Calculated properties

Compound	Case	Theory	Remark	Reaction threshold energy from thermochemistry at 0 K [eV]
Cl⁻ production by DEA to gas-phase WCl6 with WCl5 as the neutral fragment	-	CCSD(T)//ωB97X-D3(BJ)	not checked against measurements; some of this molecule's thresholds have a large triples correction	-1.46
gas-phase negative ion formation via e⁻ + AlHCl → AlH⁻ + Cl	-	r2SCAN-D4//ωB97X-D3(BJ)	not checked against measurements	3.57
gas-phase dissociative ionization e⁻ + Ni(CO)2(py) → Ni(CO)(py)⁺ + CO + 2 e⁻	py: pyridine	ωB97M-V//ωB97X-D3(BJ)	not checked against measurements; far from the other functionals; the double hybrid and the other functionals disagree	6.85
formation of the RuBr(CO)4⁺/Br⁻ ion pair in electron collisions with free RuBr2(CO)4 molecules	-	ωB97M-V//ωB97X-D3(BJ)	not checked against measurements	6.93
process MgI(g) + e⁻ → Mg⁺(g) + I(g) + 2e⁻	-	B2GP-PLYP-D3(BJ)//ωB97X-D3(BJ)	not checked against measurements	9.53
formation of the TaF(OH)⁺/F⁻ ion pair in electron collisions with free TaF2(OH) molecules	-	r2SCAN-D4//ωB97X-D3(BJ)	not checked against measurements	10.54
gas-phase dissociative ionization e⁻ + TiCl3(NEtMe) → TiCl2(NEtMe) + Cl⁺ + 2 e⁻	-	PBE0-D3(BJ)//ωB97X-D3(BJ)	not checked against measurements	17.08
gas-phase dissociative ionization e⁻ + ZnMe(OSiH3) → ZnMe⁺ + SiH3O + 2 e⁻	-	B2GP-PLYP-D3(BJ)//ωB97X-D3(BJ)	not checked against measurements	11.99
gas-phase dissociative ionization e⁻ + GeCl2(py) → GeCl(py)⁺ + Cl + 2 e⁻	py: pyridine	PBE0-D3(BJ)//ωB97X-D3(BJ)	not checked against measurements	9.87
gas-phase electron-impact dissociative ionization LaH2(NH2) + e⁻ → NH2⁺ + LaH2 + 2e⁻	-	ωB97M-V//ωB97X-D3(BJ)	not checked against measurements	15.37
gas-phase dissociative ionization e⁻ + CoCp(OH2) → Co(OH2) + Cp⁺ + 2 e⁻	-	r2SCAN-D4//ωB97X-D3(BJ)	not checked against measurements	11.52
the gas-phase dissociative electron attachment e⁻ + AsCl2(NEtMe) → AsCl2 + NEtMe⁻	-	CCSD(T)//ωB97X-D3(BJ)	not checked against measurements	2.01
the gas-phase dissociative electron attachment e⁻ + TaF(OH) → TaF⁻ + OH	-	B2GP-PLYP-D3(BJ)//ωB97X-D3(BJ)	not checked against measurements; a ground state's spin is unsure	5.02
gas-phase dissociative ionization e⁻ + ZnHMe → ZnH⁺ + CH3 + 2 e⁻	-	B2GP-PLYP-D3(BJ)//ωB97X-D3(BJ)	not checked against measurements	10.94
the gas-phase dissociative ionization e⁻ + SiCl3(O2CH) → SiCl2(O2CH)⁺ + Cl + 2 e⁻	-	r2SCAN-D4//ωB97X-D3(BJ)	not checked against measurements	11.45
the gas-phase dissociative ionization e⁻ + IrCp(PH3) → IrCp + PH3⁺ + 2 e⁻	-	ωB97M-V//ωB97X-D3(BJ)	not checked against measurements	12.14